First-principles data

According to r2SCAN meta-GGA, Rb2AgYF6 in P21/c has a formation energy of -3.19 eV/atom. According to r2SCAN meta-GGA, tetragonal CaGe2Y2 in P4/mbm has a formation energy of -0.84 eV/atom. At the r2SCAN meta-GGA level, orthorhombic N4Sc3Ta in Cmmm shows a formation energy of -2.00 eV/atom. At the r2SCAN meta-GGA level, Ba2InGa3Ge4 in P-4m2 shows a formation energy of -0.39 eV/atom. According to r2SCAN meta-GGA, tetragonal GaIn2Sc9 in P4/mmm has a formation energy of -0.36 eV/atom. At the r2SCAN+U+rVV10 level, tetragonal Cl4MnSr in I41/amd shows a formation energy of -2.17 eV/atom. At the r2SCAN+rVV10 level, monoclinic BaBi2Ga in C2/c shows a formation energy of -0.59 eV/atom. At the r2SCAN meta-GGA level, orthorhombic CuMnNiS4 in Imma shows a formation energy of -0.61 eV/atom. At the r2SCAN meta-GGA level, monoclinic Cu5Ni2Pt4 in P2/m shows a formation energy of -0.07 eV/atom. According to r2SCAN meta-GGA, tetragonal As4BaCu6 in I4/mmm has a formation energy of -0.27 eV/atom. At the r2SCAN meta-GGA level, tetragonal Cu2PdPt in P4/mmm shows a formation energy of -0.13 eV/atom. According to r2SCAN meta-GGA, cubic Al3LaMn in Pm-3m has a formation energy of -0.31 eV/atom. According to r2SCAN meta-GGA, cubic CuEu in Pm-3m has a formation energy of -0.04 eV/atom. At the r2SCAN meta-GGA level, tetragonal AgCa2Ga3Pd4 in P-4m2 shows a formation energy of -0.67 eV/atom. At the r2SCAN meta-GGA level, hexagonal Cu3ZnZr2 in P63/mmc shows a formation energy of -0.18 eV/atom. According to r2SCAN+U, TiO in P-6m2 has a formation energy of -2.52 eV/atom. In experiments on TiO (phase not stated), the formation enthalpy is -543 kJ/mol, or -2.81 eV/atom (298 K). According to r2SCAN+U, double perovskite CoLa2O6Ti has a formation energy of -3.25 eV/atom. According to r2SCAN+rVV10, orthorhombic Ce2Se5U in Pnma has a formation energy of -2.00 eV/atom. At the r2SCAN meta-GGA level, cubic FeNiScZr in F-43m shows a formation energy of -0.20 eV/atom. According to r2SCAN meta-GGA, tetragonal B2Co5Sc3 in P4/mbm has a formation energy of -0.41 eV/atom. At the r2SCAN meta-GGA level, orthorhombic GaLiPd3 in Cmcm shows a formation energy of -0.61 eV/atom. According to r2SCAN meta-GGA, Sc5N4 in R-3m has a formation energy of -1.94 eV/atom. At the r2SCAN meta-GGA level, anatase HfO2 shows a formation energy of -3.77 eV/atom. Measurements on HfO2 (monoclinic, P21/c) find a formation enthalpy of -1117.6 kJ/mol, or -3.861 eV/atom (298 K, combustion calorimetry). According to r2SCAN meta-GGA, SnCN2 in P63/mmc has a formation energy of 0.27 eV/atom. According to r2SCAN+rVV10, C17H18ClNO in P-1 has a formation energy of -0.12 eV/atom. At the r2SCAN meta-GGA level, orthorhombic CuO3Se in Pbca shows a formation energy of -0.79 eV/atom. In the lab, CuO3Se (Pbca) shows a formation enthalpy of -431.5 kJ/mol, or -0.8944 eV/atom (orthorhombic, 298 K). According to r2SCAN+rVV10, triclinic C13H14N4O5 in P-1 has a formation energy of -0.15 eV/atom. At the r2SCAN+U level, FeSO3 in Pnma shows a formation energy of -1.42 eV/atom. At the r2SCAN meta-GGA level, monoclinic Ca2GeIr2 in C2/c shows a formation energy of -0.71 eV/atom. At the r2SCAN meta-GGA level, trigonal Ba3LaNb2O9 in P-3m1 shows a formation energy of -3.20 eV/atom. According to r2SCAN meta-GGA, orthorhombic Ir2LaMg5 in Immm has a formation energy of -0.42 eV/atom. At the r2SCAN meta-GGA level, Mn3Co in Immm shows a formation energy of -0.12 eV/atom.